Calculated properties

Calculations on Ag₂CuTaTe₄ (P4̄2m) with PBEsol yield a static dielectric constant of 8.7.

With r²SCAN, we obtain for the point defect Cd_V in L12 VIr₃ (substitution level 1/8) a substitution energy of 2.64 eV.

With PBEsol, we obtain for the (001) facet of AgCu₃In (P1̄) (6.1 Å thick film) a mean distance to the nearest neighbour of 2.568 Å, a distance between the film's outermost nuclei of 4.883 Å and a shortest distance between two atoms of 2.413 Å.

With r²SCAN+D3(BJ), we obtain for Pd5SnTeSe (Cmmm) a density of 9.419 g/cm³, a mean distance to the nearest neighbour of 2.597 Å, a lattice constant a of 5.653 Å, a lattice constant b of 18.96 Å, a lattice constant c of 5.640 Å and a mean distance from Te to its 4 nearest neighbours of 2.638 Å.

Calculations on N substituting for S in 2H-SnS2 (P-3m1) (1 in 18) with rev-vdW-DF2 yield a net spin moment of the cell of 0.999 μB and a largest spin moment on one atom of 0.505 μB.

With SevenNet-l3i5 (machine-learned potential), we obtain for the (0001) surface of YF3 (P-3c1) (6.9 Å film) a surface energy of 0.49 J/m².

With PBEsol, we obtain for the point defect C_Ge in GeSi₅ (Amm2) (substitution level 1/12) a substitution energy of 1.35 eV.

Calculations on a (101̄0)-oriented slab of Cu₂Al (t_film ≈ 11 Å, surface ∥ parent {211}_cubic) with TASK yield a density of states within about 0.2 eV of the Fermi level of 0.291 states/eV per atom.

Calculations on the point defect Si_Ge in LaCu₃Ge₂ (P6₃/mmc) (substitution level 1/12) with r²SCAN+D3(BJ)-ATM yield a density of states within about 0.4 eV of the Fermi level of 0.379 states/eV per atom.

Calculations on Sn substituting for In (site 2 of 2) in InGaSb2 (C222) (1 in 9) with HSE06 (remark: doubtful: the cells may differ in a second way, such as a distortion that only some of them made, so their differences needn't come from the stated change) yield a density of states within about 0.4 eV of the Fermi level of 0.370 states/eV per atom.

With DD-r²SCANH, we obtain for Cs₄SnPb₃Br₁₂ (I4/m) a computed band gap of 2.76 eV.

With HISS+SOC, we obtain for a (100)-oriented slab of BaPt₄Si₄ (~13 Å thick, indexed on the ordered crystal's axes, outermost Pt replaced by Pd) a work function of 4.03 eV.

Calculations on the (001) facet of CuIn₂Sb₂ (P2₁/c) (11.2 Å thick film) with rev-vdW-DF2 yield a work function of 3.99 eV.

With HSE06, we obtain for the (001) facet of VTaO₄ (P2₁/c) (7.5 Å thick film) a net magnetic moment of 0.33 μB per atom.

With HSE06, we obtain for Co substituting for Rh in RhAs3 (Im-3) (1 in 8) a substitution energy of 1.39 eV.

Calculations on the point defect Vac_F⁰ in BaAlGeF (P4/nmm) (32-atom simulation cell, with respect to the elemental phases) with r²SCAN yield a formation energy of 5.87 eV.

Calculations on the point defect Se_O in modified-fluorite ruthenium(IV) oxide (substitution level 1/32) with r²SCAN yield a density of states within about 0.4 eV of the Fermi level of 0.542 states/eV per atom.

Calculations on RhCo₅Ir₃ (Imm2) with MACE-MPA-0 (machine-learned potential) yield a transverse speed of sound in a polycrystal of 3.114 km/s and an elastic Debye temperature of 442.1 K.

With HSE06, we obtain for Ca₄PoTe₃ (Pm3̄m) a shear modulus (Hill average) of 24.63 GPa, a Young's modulus (Hill average) of 61.15 GPa, an energy of mixing from CaPo and CaTe in the Fm-3m structure of 4.093 meV/atom, a Poisson's ratio (Hill average) of 0.241, a longitudinal speed of sound in a polycrystal of 3.914 km/s and a transverse speed of sound in a polycrystal of 2.285 km/s.

With LDA, we obtain for Rh2NiAl (Fm-3m) (remark: doubtful: it includes the strain energy of another functional's geometry) a formation energy of -0.46 eV per atom.

With LDA, we obtain for Ni7Ge2Si (I4/mmm) (remark: doubtful: it includes the strain energy of another functional's geometry) a formation energy of -0.29 eV per atom.

With r²SCAN, we obtain for the point defect Y_Ga⁰ in MgY₂Ga₂ (P4/mbm) (supercell of 30 atoms) a density of states within about 0.4 eV of the Fermi level of 0.591 states/eV per atom.

Calculations on In substituting for Au (next to 4 Au and 8 Pd) in TiPd4Au3 (C2/m) (1 in 12) with PBEsol yield a substitution energy of -1.17 eV.

With PBEsol, we obtain for the (010) facet of zirconium monogermanide (Cmcm) (15.1 Å thick film) a work function of 3.46 eV.